Calculated properties

At the r2SCAN0 level, Y₈Al₇CrO₂₄ (P1̄) (remark: the magnetic order is undecided) shows a site magnetic moment (max.) of 2.41 μ_B, a volume magnetization μ0M of 0.09 T and an energy by which FM order is favored over the best competing order of 0.0 meV per magnetic atom. At the r2SCAN+rVV10 level, the Cu₂HgSnTeSe₃(201̄) surface (Cm) shows a surface energy per unit area of 0.49 J m-2. At the r2SCAN+U level, the TiNb₃O₆(101̄1) surface (R3̄) shows an ionisation energy of 4.61 eV. According to r2SCAN+rVV10, Cs5Ga3Se7 (C2/m) has a compression modulus of 18 GPa.